1. Ti6ZnAs2 (space group P-62m): r²SCAN lattice parameter a 6.884 angstrom, length of lattice vector c 3.518 angstrom, crystal density 5.778 g/cm^3, avg. NN distance r_NN 2.592 angstrom, shortest nearest-neighbor distance 2.486 angstrom